{"formula": "LaY3Pd12", "sg": "P4/mmm", "case": "neutral Pd vacancy (site 3 of 5), 32-atom cell", "xc": "DFT (PBEsol)", "mean density of states in a window of roughly ±0.4 eV centred on EF [states/eV per atom]": 0.497}
{"formula": "Ca3In3Sn2 (110)", "sg": "Cmcm", "case": "film thickness 8.7 Å", "xc": "HSE06 hybrid DFT", "remark": "doubtful: it includes the strain energy of another functional's geometry", "surface formation energy [J/m2]": 0.72}
{"formula": "PtNi4CuAl6", "sg": "P4mm", "case": "neutral Al vacancy (next to 6 Al, 2 Cu and 6 Ni), 24 atoms per supercell", "xc": "r2SCAN meta-GGA", "displacement d_max of the most displaced host atom [Å]": 0.182}
{"formula": "Sc2In2Al3N7", "sg": "R-3m", "case": "substitutional P impurity at the N site (next to 3 Al and 3 Sc), doped with 4.76% phosphorus", "xc": "HSE06 hybrid DFT", "computed widest band gap in the vicinity of the Fermi level [eV]": 2.007, "computed electronic gap between occupied and empty levels [eV]": 2.007}
{"formula": "Pt3S2Se2Te2", "sg": "Cm", "case": "(010) surface, 3.8 Å film", "xc": "HSE06 hybrid DFT", "computed E_gap [eV]": 1.31}
{"formula": "HfZrGe2", "sg": "Pmc21", "case": "substitutional Pb impurity at the Ge site (next to 2 Ge, 4 Hf and 3 Zr), 1-in-16 replacement", "xc": "r2SCAN+SOC", "remark": "doubtful: it includes the strain energy of another functional's geometry", "energy of substitution [eV]": 1.99}
{"formula": "SrTl2O2", "sg": "R-3m", "case": "two-dimensional structure, 3L", "xc": "HISS", "computed E_gap [eV]": 2.89}
{"formula": "Cu8Ti2Pt", "sg": "C2/m", "xc": "optPBE-vdW", "total magnetic moment per atom [μB per atom]": 0.08}
{"formula": "Li8Be4Sn3Ge", "sg": "P-43m", "xc": "HSE06 hybrid DFT", "volume [Å³ per atom]": 14.0}
{"formula": "Ta5Mo", "sg": "P4/mmm", "case": "neutral O in an interstitial position, 24 atoms per supercell", "xc": "r2SCAN meta-GGA", "mean density of states in a window of roughly ±0.4 eV centred on EF [states/eV per atom]": 0.938}
{"formula": "In3Se2S", "sg": "P3m1", "case": "neutral In-on-Se antisite (site 4 of 4), 48-atom cell", "xc": "r2SCAN+D3(BJ)", "average outward displacement of the defect's nearest neighbors [Å]": -0.077, "displacement d_max of the most displaced host atom [Å]": 0.077}
{"formula": "enargite-type Cu3PSe4", "case": "substitutional B impurity at the Cu site (site 1 of 2), 1-in-12 replacement", "xc": "DFT (PBEsol)", "computed electronic gap between occupied and empty levels [eV]": 0.000}
{"formula": "CaTi2O4-type MgAl2O4", "xc": "DFT-LDA", "computed E_gap [eV]": 5.08}
{"formula": "BaPtGa", "sg": "P213", "case": "neutral Ga vacancy, 24 atoms per supercell", "xc": "optB88-vdW", "mean density of states in a window of roughly ±0.4 eV centred on EF [states/eV per atom]": 0.565}
{"formula": "Ti3TaC2N2", "sg": "R-3m", "xc": "DFT (PBEsol)", "mean density of states in a window of roughly ±0.4 eV centred on EF [states/eV per atom]": 0.359}
{"formula": "Ru3RhPt2", "sg": "P3m1", "xc": "PET-MAD-S 1.6 (machine-learned potential)", "formation energy from the elements [eV atom⁻¹]": 0.00}